Si<sub>2</sub>N<sub>2</sub>O (disilicon dinitride oxide) (space group Cmc2<sub>1</sub>), Co dopant on a Si site (Co<sub>Si</sub>), charge +1, spin 3, about C1 symmetry, nucleus: Si with 1 O at 1.61 Å and 3 N at 1.71 to 1.76 Å, 3.22 Å from the atom with the most spin, mean of 2 alike by r2SCAN on HSE06 geometries -> Voronoi atomic spin population ρ 0.006 electrons
bare (110)-oriented molybdenum surface, ordered monolayer of the thiol C6H6S (R-SH → RS* + ½ H2, R = phenyl) by BEEF-vdW on rev-vdW-DF2 geometries (remark: not checked against measurements; a small difference, which magnifies errors; at one density or more, a ring has leant over, and binds through its carbons) -> differential reaction energy per molecule from 3.58 to 4.09 molecules/nm² (negative = favorable) -0.6 eV, differential reaction energy per molecule from 4.09 to 4.77 molecules/nm² (negative = favorable) -3.8 eV
diffusion of the interstitial B along the coincidence interface of NiAl(110) with O-terminated α-quartz SiO2(0001), domain-matched at 15:8 surface unit cells, 30° twist, SiO<sub>2</sub> carrying strains of 2.9% and 0.8% by PBEsol (remark: the same calculation in r2SCAN missed its lab check; an idealized interface; a path might leave an antisite behind; some host atoms leave their sites in the lowest form) -> migration activation energy E<sub>a</sub>,m parallel to [001] 1.77 eV, migration activation energy E<sub>a</sub>,m parallel to [1-10] 1.79 eV, lowest-direction migration energy relative to bulk 1.61 eV, migration barrier in the easiest direction minus the bulk's, plus the segregation energy -1.61 eV
InN (indium(III) nitride) (space group P6<sub>3</sub>mc), hexagonal wurtzite, tensile loading parallel to [10-10], cell otherwise free to deform by r2SCAN -> true stress at 1% tensile strain 1.61 GPa, true stress at 2.5% tensile strain 4.05 GPa, true stress at 5% tensile strain 8.19 GPa, true stress at 7.5% tensile strain 12.2 GPa, true stress at 10% tensile strain 16.0 GPa, true stress at 12.5% tensile strain 19.5 GPa
bixbyite (Ia-3) In<sub>2</sub>O<sub>3</sub> with a hydroxylated (111) face carrying bridging OH at an areal density of 3.4 nm⁻², C atom (in C9H21O3Ti; bonded to 3 H and C; one of 6 alike) of the adsorbed product of the step O-H* + Ti(OiPr)4 → O-Ti(OiPr)3* + iPrOH, surface coverage 0.56 nm⁻² by PBEsol ΔSCF on r2SCAN+rVV10 geometries (remark: its lab check passed, but had no case like this; the product may have lower forms) -> E<sub>B</sub>(C 1s) (adsorbate-free surface E<sub>vac</sub> = 0, calibrated to one experimental line) 289.35 eV
hydroxyl-terminated hexagonal La<sub>2</sub>O<sub>3</sub>(0001) with a surface OH density of 10.0 nm⁻², S atom (in SH; bonded to H, and to 2 La of the surface; accepting an H bond from O) of the adsorbed product of the step OH* + H2S → SH* + H2O, surface coverage 0.83 nm⁻² by r2SCAN+rVV10 (remark: one of several forms of this termination; the surface is metastable, as it has a lower form; the product may have lower forms) -> interatomic distance between bonded S and H atoms 1.34 Å, shortest adsorbate–surface S–La distance 3.09 Å, longest S–La bond length to the surface 3.19 Å, H-bond distance as acceptor, measured to the H on the donor O 2.46 Å, Δz above the uppermost heavy atom of the adsorbate-free surface 0.8 Å
hydroxylated rutile SnO<sub>2</sub>(110) slab (OH_t = 4.7 nm⁻², OH_b = 4.7 nm⁻²) after OH→Br exchange of 9.3 nm⁻², removal of one surface atom as SnBr4(g), 1.29 nm² slab cell by RPBE//r2SCAN+rVV10 (remark: not checked against measurements; an upper bound; sensitive to the slab's thickness) -> E<sub>rem</sub>, lowest value among the sites found, any ligands sourced from the surface -1.94 eV
B1 magnesia, N–vacancy defect pair (N<sub>O</sub>–V<sub>O</sub>), at the lowest point of the migration energy curve by PBEsol (remark: a rival form or path lies close; not checked against measurements) -> defect relaxation volume in charge state -1 at E<sub>F</sub> = E<sub>VBM</sub> 7.0 Å3, relaxation volume at charge -1, Fermi level at the bottom of the conduction band -2.8 Å3
acetic acid adsorbed on 4H-SiC(000-1), with one H on each top C atom, non-dissociative adsorption, θ = 1.02 nm⁻² by rev-vdW-DF2//r2SCAN+rVV10 (remark: not checked against measurements) -> E<sub>ad</sub> (negative values indicate attraction to the surface) -0.26 eV
amorphous In-Zn-O with In:Zn = 1:1, O atom (bonded to 2 In and 2 Zn; 2.68 Å from the defect) at an O vacancy holding two H (charge +2; as one H on metal and a hydroxyl; the missing O was bonded to 2 In and 2 Zn; nearest metals Zn at 1.9 Å, In at 2.1 Å, Zn at 2.6 Å, In at 3.0 Å and In at 3.6 Å) by r2SCAN (remark: such values missed their lab check; a learned potential made the glass) -> ¹⁷O quadrupolar coupling constant C_Q 2.13 MHz, quadrupolar asymmetry parameter η<sub>Q</sub> 0.62
Ru<sub>2</sub>Al<sub>3</sub> (space group I4/mmm), vacancy-mediated Ni diffusion, replacing ruthenium, with a ruthenium-site vacancy as its partner by PBEsol on r2SCAN geometries (remark: the same calculation in r2SCAN missed its lab check; an upper bound) -> activation energy for diffusion with a frozen-in vacancy concentration 3.06 eV
the sublimation 1/2 Yb2(C5H5)4(NH2)2(s) → YbC10H12N(g), molecular crystal, space group I222 by rev-vdW-DF2 (remark: this method missed its lab check on differences between like compounds) -> change in zero-point vibrational energy (ZPVE) upon sublimation -7.1 kJ/mol